First-principles data

compound; space group; case; theory; remark; result
Y0.75Gd0.25VO4; I41/amd, no. 141; chemically disordered alloy; r²SCAN; -; E_form -3.28 eV/atom
indium formate; P63, no. 173; Zn incorporated on the In sublattice (Zn_{In}), in equilibrium with the phases into which the crystal would decompose; r2SCAN+rVV10 with HSE06 band edges; further charges may be stable; energy of defect formation with the Fermi level at the gap centre 1.15 eV
fcc aluminum; -; -; r²SCAN; -; E_form 0.00 eV/atom
niobium(III) oxide; R-3, no. 148; (21-34)-oriented surface, Nb2O3-terminated, with Nb2O3 beneath, from the bulk band edges; HSE; -; E_vac − E_VBM 3.23 eV
WCo3; Pmmn, no. 59; (001)-oriented surface, terminated by 2 Co, with Co beneath; r²SCAN; -; local magnetic moment of the topmost Co atoms 1.67 μ_B
Y2MgSe4; Fd-3m, no. 227; Mg antisite on the Y site (Mg_{Y}); r2SCAN+rVV10 with HSE06 band edges; further charges may be stable; "(-/0) thermodynamic transition level above the valence band edge 0.43 eV; (-/0) thermodynamic transition level below the conduction band edge 1.74 eV"
TlF3; Pnma; (010) surface, ending in F over TlF; r²SCAN; -; scalar surface stress ½ Tr f (positive if tensile) 0.4 N/m
C-type iron(III) metaphosphate; -; (010)-oriented surface, FeO-terminated, with O beneath, from the bulk band edges; r2SCAN+U; -; E_vac − E_VBM 9.50 eV
SrNbO3; Pnma, no. 62; (001)-oriented surface, terminated by 2 O, with O beneath; r²SCAN; -; scalar surface stress ½ Tr f (positive if tensile) 0.6 N/m
Mg2Al4Si5O18; Cccm, no. 66; (111)-oriented surface, terminated by half a plane of O, with MgO beneath, from the bulk band edges; r²SCAN; -; electron affinity 2.40 eV
BaCaMnTe3; Cmcm, no. 63; (100)-oriented surface, BaCaMnTe3-terminated, with BaCaMnTe3 beneath; r2SCAN+rVV10; -; local magnetic moment of the topmost Mn atoms 4.30 μ_B
Cr3PdN; P-4m2, no. 115; isolated Si impurity; r²SCAN; "it replaces Pd; with a chemical potential of -0.3 eV for the replaced atom"; solution energy E_sol (elemental solute reference) -0.38 eV